RhAl (Pm3̄m, no. 221), [001](110) slip, under 2% tensile biaxial strain in the plane / LDA on r²SCAN geometries (remark: not checked against measurements; the true top may lie between two points) / unstable stacking fault energy γ_usf with in-plane relaxation also allowed: 917 mJ/m²
ZnTe (F-43m), slip by 1/2[110] on (001), between atomic planes 1.53 Å apart / HSE06 on r²SCAN geometries (remark: not checked against measurements) / γ_usf with in-plane atomic positions held fixed and relaxation along the plane normal: 1477 mJ/m²
Ge (Fd3̄m, no. 227), slip by 1/6[112̄] on the (111) plane, in the glide set, with 2×10²⁰ free holes per cm³ / HSE06 on r²SCAN geometries (remark: not checked against measurements; the cell has little or no gap) / γ_usf with in-plane atomic positions held fixed and relaxation along the plane normal: 1674 mJ/m² / GSFE at full slip (normal relaxation only): 65.7 mJ/m²
TiAl (P4/mmm), slip by 1/2[10-1] on (111) / RPBE on r²SCAN geometries (remark: not checked against measurements) / unstable stacking fault energy γ_usf with in-plane relaxation also allowed: 702 mJ/m²
GeO2 (P42/mnm), slip by [110] on (001), between atomic planes 1.44 Å apart / DFT-r2SCAN (remark: not checked against measurements; a relaxation didn't converge; the crystal came apart on this path, so it's no barrier to slip) / γ_usf with in-plane atomic positions held fixed and relaxation along the plane normal: 5476 mJ/m² / normalized displacement at the GSFE curve maximum, with atoms relaxed only normal to the fault plane: 0.46 / τ_max (relaxed only along the normal): 46.99 GPa
AlN (P6₃mc, no. 186), slip by 1/3[1̄21̄0] on the (101̄0) plane, between atomic planes 1.79 Å apart, with 2×10²⁰ free holes per cm³ / LDA on r²SCAN geometries (remark: not checked against measurements) / γ_usf with in-plane atomic positions held fixed and relaxation along the plane normal: 2559 mJ/m²
TiO₂ (P4₂/mnm, no. 136), [001](110) slip, between atomic planes 0.71 Å apart / DFT-r2SCAN (remark: not checked against measurements) / unstable stacking fault energy γ_usf with in-plane relaxation also allowed: 1223 mJ/m² / fractional slip displacement at the energy maximum, with lateral as well as normal relaxation: 0.5
Nb (Im-3m), slip by 1/2[11-1] on (112) / PBEsol on r²SCAN geometries (remark: not checked against measurements) / γ_usf with in-plane atomic positions held fixed and relaxation along the plane normal: 833 mJ/m²
CdSe (P6₃mc, no. 186), slip by 1/3[1̄21̄0] on the (101̄0) plane, between atomic planes 2.51 Å apart / LDA on r²SCAN geometries (remark: not checked against measurements) / γ_usf with in-plane atomic positions held fixed and relaxation along the plane normal: 517 mJ/m²
Cu₃Ge (Pmmn, no. 59), [010](001) slip, between atomic planes 1.48 Å apart, axes b < c < a / LDA on r²SCAN geometries (remark: not checked against measurements) / γ_usf with in-plane atomic positions held fixed and relaxation along the plane normal: 1388 mJ/m²
Cu (Fm3̄m, no. 225), slip by 1/2[110] on the (001) plane / RPBE on r²SCAN geometries (remark: not checked against measurements) / γ_usf with in-plane atomic positions held fixed and relaxation along the plane normal: 690 mJ/m²
GaAs (P63mc), slip by 1/3[-1-123] on (11-22), between atomic planes 1.28 Å apart / LDA on r²SCAN geometries (remark: not checked against measurements) / unstable stacking fault energy γ_usf with in-plane relaxation also allowed: 1698 mJ/m²
AlSb (F-43m), slip by 1/6[11-2] on (111), in the glide set, with 2×10²⁰ free holes per cm³ / PBEsol on r²SCAN geometries (remark: not checked against measurements) / γ_usf with in-plane atomic positions held fixed and relaxation along the plane normal: 1018 mJ/m² / GSFE at full slip (normal relaxation only): 19.7 mJ/m²
MoC (P-6m2), slip by 1/3[2-1-10] on (01-11) / DFT-r2SCAN (remark: not checked against measurements) / γ_usf with in-plane atomic positions held fixed and relaxation along the plane normal: 3008 mJ/m² / normalized displacement at the GSFE curve maximum, with atoms relaxed only normal to the fault plane: 0.5 / τ_max (relaxed only along the normal): 36.00 GPa
Re (P6₃/mmc, no. 194), slip by 1/3[11̄00] on the (0001) plane, under 3% compressive strain along the plane's normal, counting the work against that constant stress / PBEsol on r²SCAN geometries (remark: not checked against measurements) / γ_usf with in-plane atomic positions held fixed and relaxation along the plane normal: 832 mJ/m² / GSFE at full slip (normal relaxation only): 242 mJ/m²
InAs (F4̄3m, no. 216), slip by 1/6[112̄] on the (111) plane, in the glide set, under 2% tensile biaxial strain in the plane / HSE06 on r²SCAN geometries (remark: not checked against measurements; the cell has little or no gap) / γ_usf with in-plane atomic positions held fixed and relaxation along the plane normal: 976 mJ/m² / GSFE at full slip (normal relaxation only): 36.1 mJ/m²
GaSb (F4̄3m, no. 216), slip by 1/2[11̄0] on the (111) plane, in the shuffle set, with 10×10²⁰ free electrons per cm³ / PBEsol on r²SCAN geometries (remark: not checked against measurements) / unstable stacking fault energy γ_usf with in-plane relaxation also allowed: 545 mJ/m²
Zn (P63/mmc), slip by 1/3[-12-10] on (10-11) / RPBE on r²SCAN geometries (remark: not checked against measurements) / γ_usf with in-plane atomic positions held fixed and relaxation along the plane normal: 380 mJ/m²
BAs (F4̄3m, no. 216), slip by 1/6[112̄] on the (111) plane, in the glide set, under 3% tensile strain along the plane's normal, counting the work against that constant stress / PBEsol on r²SCAN geometries (remark: not checked against measurements) / γ_usf with in-plane atomic positions held fixed and relaxation along the plane normal: 2195 mJ/m² / GSFE at full slip (normal relaxation only): -7.1 mJ/m²
InN (P6₃mc, no. 186), slip by 1/3[11̄00] on the (0001) plane, in the glide set, with 2×10²⁰ free holes per cm³ / HSE06 on r²SCAN geometries (remark: not checked against measurements; the cell has little or no gap) / γ_usf with in-plane atomic positions held fixed and relaxation along the plane normal: 1436 mJ/m² / GSFE at full slip (normal relaxation only): 99.7 mJ/m²
Al (Fm3̄m, no. 225), slip by 1/6[112̄] on the (111) plane, under 2% tensile biaxial strain in the plane / PBEsol on r²SCAN geometries (remark: not checked against measurements) / γ_usf with in-plane atomic positions held fixed and relaxation along the plane normal: 175 mJ/m² / GSFE at full slip (normal relaxation only): 127 mJ/m²
Ir (Fm3̄m, no. 225), slip by 1/2[11̄0] on the (111) plane / LDA on r²SCAN geometries (remark: not checked against measurements) / γ_usf with in-plane atomic positions held fixed and relaxation along the plane normal: 1357 mJ/m²
GaP (F4̄3m, no. 216), slip by 1/6[112̄] on the (111) plane, in the glide set, with 2×10²⁰ free electrons per cm³ / DFT-r2SCAN (remark: not checked against measurements) / γ_usf with in-plane atomic positions held fixed and relaxation along the plane normal: 1427 mJ/m² / normalized displacement at the GSFE curve maximum, with atoms relaxed only normal to the fault plane: 0.5 / τ_max (relaxed only along the normal): 21.14 GPa / GSFE at full slip (normal relaxation only): 44.0 mJ/m²
BN (P6₃mc, no. 186), slip by 1/3[1̄21̄0] on the (101̄0) plane, between atomic planes 0.73 Å apart, between its closer planes / DFT-r2SCAN (remark: not checked against measurements) / γ_usf with in-plane atomic positions held fixed and relaxation along the plane normal: 4549 mJ/m² / normalized displacement at the GSFE curve maximum, with atoms relaxed only normal to the fault plane: 0.46 / τ_max (relaxed only along the normal): 90.95 GPa